formula  space group  functional  result  observed
Zr2TaCN2  R3m  PBEsol, quasi-harmonic to first order  average linear thermal expansion coefficient at 300 K (PBEsol) 5.4 ×10⁻⁶ K⁻¹; PBEsol mean coefficient of linear thermal expansion (CLTE) between 300 and 1000 K 6.5 ×10⁻⁶ K⁻¹; Grüneisen γ (PBEsol, 300 K) 1.62  -
Al3CuMg3Si2  P-62m, no. 189  PBEsol, quasi-harmonic to first order  average linear thermal expansion coefficient at 300 K (PBEsol) 15.9 ×10⁻⁶ K⁻¹; PBEsol mean coefficient of linear thermal expansion (CLTE) between 300 and 1000 K 17.2 ×10⁻⁶ K⁻¹; Grüneisen γ (PBEsol, 300 K) 1.65  -
WNbB2  Amm2, no. 38  PBEsol, quasi-harmonic to first order  average linear thermal expansion coefficient at 300 K (PBEsol) 5.2 ×10⁻⁶ K⁻¹; PBEsol mean coefficient of linear thermal expansion (CLTE) between 300 and 1000 K 6.4 ×10⁻⁶ K⁻¹; Grüneisen γ (PBEsol, 300 K) 1.68  -
tetragonal platinum(II) oxide  -  PBEsol, quasi-harmonic to first order  average linear thermal expansion coefficient at 300 K (PBEsol) 5.2 ×10⁻⁶ K⁻¹; PBEsol mean coefficient of linear thermal expansion (CLTE) between 300 and 1000 K 6.6 ×10⁻⁶ K⁻¹; Grüneisen γ (PBEsol, 300 K) 1.25  -
NaSbTe2  R-3m, no. 166  PBEsol, quasi-harmonic to first order  average linear thermal expansion coefficient at 300 K (PBEsol) 22.6 ×10⁻⁶ K⁻¹; Grüneisen γ (PBEsol, 300 K) 1.55  -
Be2C  Fm-3m  PBEsol, quasi-harmonic to first order  average linear thermal expansion coefficient at 300 K (PBEsol) 7.0 ×10⁻⁶ K⁻¹; PBEsol mean coefficient of linear thermal expansion (CLTE) between 300 and 1000 K 11.0 ×10⁻⁶ K⁻¹; Grüneisen γ (PBEsol, 300 K) 1.31; PBEsol temperature derivative of pressure at constant volume at 300 K 4.15 MPa/K  linear thermal expansion coefficient = 10.5 10⁻⁶/K (293 to 873 K)
NbBO4  I41/amd, no. 141  PBEsol, quasi-harmonic to first order  average linear thermal expansion coefficient at 300 K (PBEsol) 3.3 ×10⁻⁶ K⁻¹; PBEsol mean coefficient of linear thermal expansion (CLTE) between 300 and 1000 K 4.8 ×10⁻⁶ K⁻¹; Grüneisen γ (PBEsol, 300 K) 0.89  -
CdNi3N  Pm-3m, no. 221  PBEsol, quasi-harmonic to first order  average linear thermal expansion coefficient at 300 K (PBEsol) 10.4 ×10⁻⁶ K⁻¹; PBEsol mean coefficient of linear thermal expansion (CLTE) between 300 and 1000 K 11.7 ×10⁻⁶ K⁻¹; Grüneisen γ (PBEsol, 300 K) 1.91  -
BaC6  P6/mmm  PBEsol, quasi-harmonic to first order  average linear thermal expansion coefficient at 300 K (PBEsol) 4.3 ×10⁻⁶ K⁻¹; PBEsol mean coefficient of linear thermal expansion (CLTE) between 300 and 1000 K 5.7 ×10⁻⁶ K⁻¹; Grüneisen γ (PBEsol, 300 K) 0.82; PBEsol temperature derivative of pressure at constant volume at 300 K 1.32 MPa/K  -
Li2RhSb  F-43m  PBEsol, quasi-harmonic to first order  average linear thermal expansion coefficient at 300 K (PBEsol) 15.0 ×10⁻⁶ K⁻¹; PBEsol mean coefficient of linear thermal expansion (CLTE) between 300 and 1000 K 16.4 ×10⁻⁶ K⁻¹; Grüneisen γ (PBEsol, 300 K) 1.60; PBEsol temperature derivative of pressure at constant volume at 300 K 4.00 MPa/K  -
RuLaPO  P4/nmm, no. 129  PBEsol, quasi-harmonic to first order  average linear thermal expansion coefficient at 300 K (PBEsol) 7.1 ×10⁻⁶ K⁻¹; PBEsol mean coefficient of linear thermal expansion (CLTE) between 300 and 1000 K 7.8 ×10⁻⁶ K⁻¹; Grüneisen γ (PBEsol, 300 K) 1.07  -
Zn3Cu  Cmcm, no. 63  PBEsol, quasi-harmonic to first order  average linear thermal expansion coefficient at 300 K (PBEsol) 21.0 ×10⁻⁶ K⁻¹; Grüneisen γ (PBEsol, 300 K) 2.30  -